CuNb2Sb3 (P-4m2) by rSCAN (remark: doubtful: it includes the strain energy of another functional's geometry) => E_form -0.22 eV atom⁻¹
TaVPt6 (Cmmm) by TM => E_form -0.57 eV atom⁻¹